Formula; Symmetry; System; Theory; Index of refraction n at a wavelength of 589 nm accounting for electron-hole attraction
BaHOBr; P63mc, hexagonal; -; HSE06+BSE; 1.883
CdSiN2; I-42d, tetragonal; -; HSE06+BSE; 2.405
Ca2ZrSiO6; P4/mmm; 2 + 2 superlattice; HSE06+BSE; 2.108
CaCdO2; P4/nmm, tetragonal; (2,2) superlattice; G0W0+BSE; 2.289